Computed values

α-quartz germanium dioxide; MACE-MPA-0+D3(BJ) (machine-learned potential); total energy with respect to the Pbcn structure: 30.42 meV/atom
In2O3 (indium oxide) in #62; MACE-MPA-0 (machine-learned potential); total energy with respect to the Pbcn structure: 172.2 meV/atom
gamma-magnesium hydride in #60, initial space group Pca2_1; LDA (remark: doubtful: it includes the strain energy of another functional's geometry); total energy with respect to the Pbcn structure: 0.010 meV/atom